formula	symmetry	method	result
K₂CrF₈	#12	r2SCAN	300 K effective density of valence-band states NV 1.4e+21 cm⁻³; splitting between the top valence band and the next same-spin band 0.06 eV; separation of the valence-band edges of the two spin channels 0.62 eV
Y₂SnTe₄	#12	r2SCAN+rVV10 and r2SCAN	hole effective mass including the polaron correction 0.85 m_0
Ti₃PoCl₇	#156	r2SCAN+U+rVV10 shifted to the HSE06 gap	computed excess of the optical onset over the energy gap 0.11 eV; lowest photon energy with direct absorption coefficient α_dir ≥ 10 μm⁻¹ 2.36 eV; direct contribution to the absorption coefficient at 589 nm 0.00 per μm; ideal PCE at 0.5 μm absorber thickness (direct transitions only) 16.4 %
BaN	#2	r2SCAN+rVV10	principal component of the electric field gradient at the barium site -11.8 ×10²¹ V/m²; EFG asymmetry parameter η at the Ba site 0.43; magnitude of the Ba quadrupole coupling constant 67.2 MHz; maximum barium nuclear quadrupole resonance (NQR) frequency 34.6 MHz; principal component of the electric field gradient at the nitrogen site -1.63 ×10²¹ V/m²; EFG asymmetry parameter η at the N site 0.97